First-principles data

reaction Ru(CH2CHCHCH2)(PhEt)* + O* → Ru(CH2CHCHCH2)* + cyclo[C(CH2CH3)(O)CHCHCHCHCH]* on Ru(0001), PhEt: ethylbenzene / RPBE//rev-vdW-DF2 (remark: the path may rise further; only an estimate, as no saddle converged) / activation barrier from the separately adsorbed reactants: 1.44 eV
reaction Mo((CH3)3CN)2(N(CH3)2)2* + O* → Mo(CH3C(CH2)(CH3)N)((CH3)3CN)(N(CH3)2)2* + OH* on Mo(110) precovered with 4.6 O per nm², in-plane cell area 1.75 nm² / rev-vdW-DF2 (remark: this method missed its lab check on clean surfaces' barriers) / activation barrier from the separately adsorbed reactants: 1.91 eV